Calculated properties

## 3C-carborundum (#216), uniaxial [110] strain of +3.6%
GW (G0W0@PBE) results
theoretical electronic band gap: 1.84 eV
experiment: unstrained SiC (zincblende, F-43m): band gap = 2.42 eV (300 K, indirect)

## cubic perovskite yttrium monoaluminate
PBE0@PBE results
theoretical electronic band gap: 5.42 eV

## cubic perovskite rubidium tantalate
LDA results
theoretical electronic band gap: 2.05 eV

## tetragonal InAlP2 (#115)
r2SCAN results
K0: 79 GPa